Computed values

formula & space group & method & result \\
\hline
Sr2Ag4AlSn3 & P-4m2 & DFT (r2SCAN) & magnitude of the Al quadrupole coupling constant 5.78 MHz; position of the highest-frequency peak in the aluminum NQR spectrum 1.73 MHz \\
HfTi2NiPd3As4 & Pm & DFT (r2SCAN) & magnitude of the Ni quadrupole coupling constant 3.61 MHz; position of the highest-frequency peak in the nickel NQR spectrum 1.96 MHz \\
ZrTi6Sn6 & P6/mmm & DFT (r2SCAN) & magnitude of the Ti quadrupole coupling constant 23.1 MHz; position of the highest-frequency peak in the titanium NQR spectrum 4.81 MHz \\
SrCoNi & Imma & DFT (r2SCAN) & magnitude of the Ni quadrupole coupling constant 10.8 MHz; position of the highest-frequency peak in the nickel NQR spectrum 5.60 MHz; principal component of the electric field gradient at the cobalt site -6.25 ×10²¹ V/m²; cobalt electric field gradient (EFG) asymmetry parameter 0.60; magnitude of the Co quadrupole coupling constant 63.5 MHz; position of the highest-frequency peak in the cobalt NQR spectrum 13.1 MHz \\
V2CrRu & P4/mmm & DFT (r2SCAN) & magnitude of the Cr quadrupole coupling constant 5.77 MHz; position of the highest-frequency peak in the chromium NQR spectrum 2.88 MHz; principal component of the electric field gradient at the ruthenium site 4.15 ×10²¹ V/m²; ruthenium electric field gradient (EFG) asymmetry parameter 0.00; magnitude of the Ru quadrupole coupling constant 46.2 MHz; position of the highest-frequency peak in the ruthenium NQR spectrum 13.8 MHz \\
Ba2GeF8 & C2/m & DFT (r2SCAN) & magnitude of the Ge quadrupole coupling constant 8.18 MHz; position of the highest-frequency peak in the germanium NQR spectrum 1.32 MHz \\
TiMnAs2 & P-3m1 & DFT (r2SCAN) & magnitude of the Mn quadrupole coupling constant 25.4 MHz; position of the highest-frequency peak in the manganese NQR spectrum 7.62 MHz; principal component of the electric field gradient at the arsenic site 1.31 ×10²¹ V/m²; arsenic electric field gradient (EFG) asymmetry parameter 0.00; magnitude of the As quadrupole coupling constant 9.89 MHz; position of the highest-frequency peak in the arsenic NQR spectrum 4.94 MHz \\
LiSc2Br6 & C2/c & r²SCAN+rVV10 & magnitude of the Sc quadrupole coupling constant 12.6 MHz; position of the highest-frequency peak in the scandium NQR spectrum 2.57 MHz \\
Sc2InS & R-3m & DFT (r2SCAN) & magnitude of the In quadrupole coupling constant 486 MHz; position of the highest-frequency peak in the indium NQR spectrum 81.0 MHz; principal component of the electric field gradient at the sulfur site 0.33 ×10²¹ V/m²; sulfur electric field gradient (EFG) asymmetry parameter 0.00; magnitude of the S quadrupole coupling constant 0.559 MHz; position of the highest-frequency peak in the sulfur NQR spectrum 0.279 MHz \\
TiTa2Ge2 & P4/mbm & DFT (r2SCAN) & magnitude of the Ta quadrupole coupling constant 327 MHz; position of the highest-frequency peak in the tantalum NQR spectrum 63.4 MHz; principal component of the electric field gradient at the germanium site 5.60 ×10²¹ V/m²; germanium electric field gradient (EFG) asymmetry parameter 0.10; magnitude of the Ge quadrupole coupling constant 26.5 MHz; position of the highest-frequency peak in the germanium NQR spectrum 4.42 MHz \\
MnNiCu2 & P4/mmm & DFT (r2SCAN) & magnitude of the Ni quadrupole coupling constant 5.08 MHz; position of the highest-frequency peak in the nickel NQR spectrum 2.54 MHz; principal component of the electric field gradient at the copper site 1.54 ×10²¹ V/m²; copper electric field gradient (EFG) asymmetry parameter 0.07; magnitude of the Cu quadrupole coupling constant 8.21 MHz; position of the highest-frequency peak in the copper NQR spectrum 4.11 MHz \\
CaCuGe2O6 & C2/c & DFT (r2SCAN) & magnitude of the Cu quadrupole coupling constant 119 MHz; position of the highest-frequency peak in the copper NQR spectrum 59.5 MHz; principal component of the electric field gradient at the germanium site -10.0 ×10²¹ V/m²; germanium electric field gradient (EFG) asymmetry parameter 0.86; magnitude of the Ge quadrupole coupling constant 47.5 MHz; position of the highest-frequency peak in the germanium NQR spectrum 7.42 MHz \\
Ba4Bi2O & I4/mmm & r²SCAN+rVV10 & magnitude of the O quadrupole coupling constant 3.07 MHz; position of the highest-frequency peak in the oxygen NQR spectrum 0.922 MHz \\
BaNiF6 & R-3m & r²SCAN+U & magnitude of the Ni quadrupole coupling constant 2.41 MHz; position of the highest-frequency peak in the nickel NQR spectrum 1.20 MHz; principal component of the electric field gradient at the fluorine site 22.2 ×10²¹ V/m²; fluorine electric field gradient (EFG) asymmetry parameter 0.17 \\
HfZrSnC & P63mc & DFT (r2SCAN) & magnitude of the Zr quadrupole coupling constant 14.6 MHz; position of the highest-frequency peak in the zirconium NQR spectrum 4.39 MHz; principal component of the electric field gradient at the tin site -29.9 ×10²¹ V/m²; tin electric field gradient (EFG) asymmetry parameter 0.00; principal component of the electric field gradient at the carbon site 0.15 ×10²¹ V/m²; carbon electric field gradient (EFG) asymmetry parameter 0.00 \\
Ba2CoF6 & I4/mmm & r²SCAN+U & magnitude of the Co quadrupole coupling constant 99.4 MHz; position of the highest-frequency peak in the cobalt NQR spectrum 20.9 MHz \\